First-principles data

We ran r²SCAN+rVV10 on the Ru(Al) defect (site 1 of 3) in ZrGa2-type Al2Ti (1 out of 24) and found that its substitution energy is -0.19 eV.
When the O(P) defect (site 3 of 3) in Al3Ga4P7 (space group R3) (1 out of 21) is calculated with r2SCAN meta-GGA, the substitution energy is -0.12 eV.
When the B(N) defect in MnN (space group I4/mmm) (1 out of 16) is calculated with optB88-vdW (remark: doubtful: it includes the strain energy of another functional's geometry), the substitution energy is 1.48 eV.
When the Ag(Sn) defect (site 1 of 2) in BaSe4Sn2Sr (space group P2/m) (1 out of 8) is calculated with HSE06 hybrid DFT (remark: doubtful: it includes the strain energy of another functional's geometry), the substitution energy is 1.03 eV.
When the Ag(Mg) defect in Cd2HgMgTe4 (space group Pm) (1 out of 4) is calculated with DFT (PBEsol) (remark: doubtful), the substitution energy is 2.03 eV.
We ran DFT-LDA on the Cd(In) defect (site 5 of 6) in Al2In6P5Sb3 (space group Pm) (1 out of 12) (remark: doubtful: it includes the strain energy of another functional's geometry) and found that its substitution energy is 0.24 eV.
When Nb substituting for Hf (site 2 of 2) in Hf4GaSnN2 (space group P-6m2) (1 in 16) is calculated with DFT (PBEsol), the substitution energy is 0.83 eV.
When the Mg(Ni) defect in Ni2PdSe2 (space group C2/m) (1 out of 16) is calculated with DFT (PBEsol), the substitution energy is -0.85 eV.